Calculated properties

SiO2(101) (α-cristobalite, 4.9 NH2/nm²), reaction N-H* + ZrCp(NMe2)3 → N-Zr(C5H5)(NMe2)2* + HNMe2 (first ligand exchange), calculated in a cell of 1.63 square nanometers by HSE06-D3(BJ)//r2SCAN+rVV10 with a ωB97M-V cluster correction (remark: not checked against measurements; the surface is metastable, as it has a lower form) -> reactant adsorption energy (negative if bound) -0.96 eV, reaction energy from separated reactants to separated products -0.77 eV, energy change on going from infinitely separated reactants to surface-bound products, before any desorb -1.11 eV, ΔE_des (gaseous product) 0.34 eV
hydroxylated monoclinic HfO2(-111), with 2.3 terminal OH and 2.3 bridging OH per nm², reaction O-H* + AlBr3 → O-AlBr2* + HBr (first ligand exchange), 1.31 nm² cell by HSE06-D3(BJ)//r2SCAN+rVV10 (remark: not checked against measurements; other bonds change too; that state lies past the path's highest saddle) -> reactant adsorption energy (negative if bound) -3.60 eV
otherwise H-covered Si(001)-2×1, with its top three layers of Ge, reaction B2H6(g) → BH3* + BH3(g) (dissociative adsorption) at the two atoms of one dimer (bare Ge and bare Ge), cell cross-section 2.36 nm² parallel to the surface by rev-vdW-DF2//r2SCAN+rVV10 (remark: not checked against measurements) -> adsorption energy before reaction (negative if bound) -0.29 eV, reaction energy from separated reactants to separated products 1.09 eV, E_rxn at the most stable site found (separated products vs. separated reactants) 0.86 eV
H-terminated Si(001)-(2×1), reaction CH3(g) + H* → CH4(g) (abstraction by a radical) at a surface Si atom, calculated in a cell of 2.36 square nanometers by HSE06-D3(BJ)//r2SCAN+rVV10 (remark: not checked against measurements) -> reactant adsorption energy (negative if bound) -0.16 eV, reaction energy from separated reactants to separated products -1.30 eV, energy change on going from infinitely separated reactants to surface-bound products, before any desorb -1.47 eV, ΔE_des (gaseous product) 0.17 eV